DFT results

ScPdCuIn (No. 216) by r2SCAN meta-GGA → DOS at E_F 0.51 per eV per atom
BaAg2GeTe3Se (No. 1) by r²SCAN+rVV10 → formation energy from the elements -0.65 eV atom⁻¹
Ba2RhNpS6 (No. 12) by r2SCAN meta-GGA → avg. Bader charge (Ba) 1.54 e, avg. Bader charge (Rh) 0.62 e, avg. Bader charge (Np) 1.94 e, avg. Bader charge (S) -0.94 e
KNaSe3 (No. 36) by r²SCAN+rVV10 → electric field gradient V_zz at K 0.77 ×10²¹ V/m², electric field gradient asymmetry η at the potassium nucleus 0.93, absolute value of eQV_zz/h at the potassium nucleus 1.12 MHz, highest zero-field quadrupole resonance frequency of the K nuclei 0.638 MHz, electric field gradient V_zz at Na -0.41 ×10²¹ V/m², electric field gradient asymmetry η at the sodium nucleus 1
MnSn3(PO4)4 (No. 6) by r²SCAN+U → energy offset ΔE to the next same-spin valence band 0.52 eV
Ta2PtAl (No. 99) by r2SCAN meta-GGA → imaginary part of the interband dielectric function at 0.5 eV 56, imaginary part of the interband dielectric function at 0.75 eV 50, imaginary part of the interband dielectric function at 1 eV 42, imaginary part of the interband dielectric function at 1.25 eV 32, imaginary part of the interband dielectric function at 1.5 eV 30, imaginary part of the interband dielectric function at 2 eV 32
Sr2CuPdO5 (Cmc21) by r²SCAN+U → electric field gradient V_zz at Cu 7.19 ×10²¹ V/m², electric field gradient asymmetry η at the copper nucleus 0.88, absolute value of eQV_zz/h at the copper nucleus 38.2 MHz, highest zero-field quadrupole resonance frequency of the Cu nuclei 21.5 MHz
TmAu3Al7 (No. 167) by r2SCAN meta-GGA → DOS(E_F) (with SOC) 0.18 per eV per atom